Computed values

According to r2SCAN+rVV10, a C atom (in C7H13N2Zr; bonded to 3 H and N; one of 2 alike) of the adsorbed product of the step O-Zr(C5H5)(NMe2)2* + NH3 → O-Zr(C5H5)(NH2)(NMe2)* + HNMe2 (earlier: ZrCp(NMe2)3 binds at O-H and loses NMe2 as HNMe2) on α-cristobalite SiO2(101) with 4.9 single silanols per nm² (coverage 0.61 per nm²) (remark: the product may have lower forms) has a minimum C–H bond length of 1.09 angstrom, a largest bonded C–H distance of 1.10 angstrom, a r(C-N) of 1.44 angstrom and a perpendicular height above the outermost heavy atom of the adsorbate-free substrate of 3.8 angstrom. At the r2SCAN+rVV10 level, a C atom (in CH3; bonded to 3 H, and to 3 Ru of the surface) of reacted Hf(MeCp)2Me(OMe) (split into C13H17HfO (on Ru) and CH3 (on Ru)) on bare Ru(0001) surface (coverage 0.63 per nm²) (remark: other products may be lower) shows a minimum C–H bond length of 1.11 angstrom, a largest bonded C–H distance of 1.12 angstrom, a shortest C(adsorbate)–Ru(surface) bond length of 2.22 angstrom, a longest C–Ru bond length to the surface of 2.33 angstrom and a perpendicular height above the outermost heavy atom of the adsorbate-free substrate of 1.7 angstrom. At the r2SCAN+rVV10 level, a C atom (bonded to 3 H and Si, and to Mo of the surface; one of 2 alike) of intact adsorbed SiMe3(NHSiMe3) on bare Mo(110) surface (coverage 0.89 per nm²) shows a minimum C–H bond length of 1.09 angstrom, a largest bonded C–H distance of 1.12 angstrom, a r(C-Si) of 1.87 angstrom, an adsorbate–substrate bond distance d(C–Mo) of 2.69 angstrom and a perpendicular height above the outermost heavy atom of the adsorbate-free substrate of 2.8 angstrom. According to r2SCAN+rVV10, a C atom (in C3H9Si; bonded to 3 H and Si, and to Ti of the surface) of reacted SiMe3Cl (split into C3H9Si (on Si and Ti) and Cl (on Ti)) on bare (001) surface of C54-TiSi$_2$ (coverage 0.64 per nm²) (remark: the thin slab distorts; the surface is metastable, as it has a lower form; other products may be lower) has a minimum C–H bond length of 1.09 angstrom, a largest bonded C–H distance of 1.10 angstrom, a r(C-Si) of 1.90 angstrom, an adsorbate–substrate bond distance d(C–Ti) of 2.65 angstrom and a perpendicular height above the outermost heavy atom of the adsorbate-free substrate of 2.6 angstrom. At the r2SCAN+rVV10 level, a C atom (bonded to 2 H and 2 C; one of 2 alike) of gaseous bis(ethylcyclopentadienyl)ruthenium (Ru(EtCp)2) (isolated molecule) shows a minimum C–H bond length of 1.09 angstrom, a largest bonded C–H distance of 1.10 angstrom, a shortest C–C bond of 1.50 angstrom and a longest C–C bond length of 1.52 angstrom. At the r2SCAN+rVV10 level, a C atom (in C3H9Si; bonded to 3 H and Si; one of 3 alike) of reacted SiMe3Cl (split into C3H9Si (on O) and Cl (on Hf)) on hydroxylated m-HfO$_2$(001) slab with 7.6 bridge-bonded OH per nm² of surface (coverage 0.95 per nm²) (remark: other products may be lower) shows a minimum C–H bond length of 1.09 angstrom, a largest bonded C–H distance of 1.10 angstrom, a r(C-Si) of 1.87 angstrom and a perpendicular height above the outermost heavy atom of the adsorbate-free substrate of 1.7 angstrom. According to r2SCAN+rVV10, a C atom (in CH3; bonded to 3 H, and to Al and 2 Ru of the surface; one of 2 alike) of reacted InMe3 (split into CH3In (on Al and Ru) and 2 × CH3 (on Al and Ru)) on clean (110) surface of RuAl (coverage 1.00 per nm²) (remark: other products may be lower) has a minimum C–H bond length of 1.10 angstrom, a largest bonded C–H distance of 1.13 angstrom, an adsorbate–substrate bond distance d(C–Al) of 2.25 angstrom, a shortest C(adsorbate)–Ru(surface) bond length of 2.27 angstrom, a longest C–Ru bond length to the surface of 2.31 angstrom and a perpendicular height above the outermost heavy atom of the adsorbate-free substrate of 1.7 angstrom. At the r2SCAN+rVV10 level, a C atom (in C12H31N4W; bonded to 3 H and N; 0.6 Å above the adsorbate-free surface's top heavy atom; one of 3 alike) of reacted W(NtBu)2(NMe2)2 (turned into C12H31N4W (with H from the slab, on O)) on a-Al$_2$O$_3$ (7.2 OH/nm²) (coverage 0.45 per nm²) (remark: one small patch, and a learned potential made the glass; the surface is metastable, as it has a lower form; other products may be lower) shows a minimum C–H bond length of 1.09 angstrom, a largest bonded C–H distance of 1.10 angstrom and a r(C-N) of 1.47 angstrom. According to r2SCAN+rVV10, a C atom (in C6H18N3Zr; bonded to 3 H and N; one of 6 alike) of the adsorbed product of the step N-H* + Zr(NMe2)4 → N-Zr(NMe2)3* + HNMe2 on β-Si$_3$N$_4$(0001) termination carrying 6.0 NH$_2$ + 6.0 NH per nm² (coverage 0.67 per nm²) (remark: the product may have lower forms) has a minimum C–H bond length of 1.09 angstrom, a largest bonded C–H distance of 1.10 angstrom, a r(C-N) of 1.45 angstrom and a perpendicular height above the outermost heavy atom of the adsorbate-free substrate of 3.2 angstrom. According to r2SCAN+rVV10, a C atom (in C2H6N; bonded to 3 H and N; one of 2 alike) of reacted SiH3(NMe2) (split into SiH3 (on Si) and C2H6N (on Si)) on adsorbate-free Si(100) with buckled Si-Si dimers in a p(2×2) arrangement (coverage 0.85 per nm²) (remark: other products may be lower) has a minimum C–H bond length of 1.09 angstrom, a largest bonded C–H distance of 1.10 angstrom, a r(C-N) of 1.45 angstrom and a perpendicular height above the outermost heavy atom of the adsorbate-free substrate of 2.2 angstrom. According to r2SCAN+rVV10, a C atom (bonded to 2 H, N and C, and to Zr of the surface) of intact adsorbed Hf(NEtMe)4 on ZrO$_2$(-111) (monoclinic, clean surface) (coverage 0.75 per nm²) has a minimum C–H bond length of 1.10 angstrom, a largest bonded C–H distance of 1.12 angstrom, a r(C-N) of 1.47 angstrom, a C–C bond length of 1.53 angstrom, an adsorbate–substrate bond distance d(C–Zr) of 2.91 angstrom and a perpendicular height above the outermost heavy atom of the adsorbate-free substrate of 1.2 angstrom. According to r2SCAN+rVV10, a C atom (bonded to 3 H and C) of intact adsorbed BuNH2 on clean (100) surface of TiN (coverage 0.86 per nm²) has a minimum C–H bond length of 1.09 angstrom, a largest bonded C–H distance of 1.10 angstrom, a C–C bond length of 1.52 angstrom and a perpendicular height above the outermost heavy atom of the adsorbate-free substrate of 3.3 angstrom.